Computed values

the gas-phase reaction Si(CH3)3(N(CH3)2) → SiH(CH3)3 + CH3NCH2 was studied in transition-state theory on r2SCAN-D4//PBE0-D3(BJ) with Lindemann falloff (remark: the same calculation in ωB97M-V missed its lab check on main-group rates), where its log10 of the rate constant in s⁻¹ (300 °C, in 100 Pa of N2) equals -16.6.
the reaction C2H6* → 2 CH3* on Si-terminated ZrSi2(021) (axes c < a < b) was studied in RPBE//rev-vdW-DF2 (remark: not checked against measurements), where its reaction energy (each species adsorbed separately) equals -0.78 eV.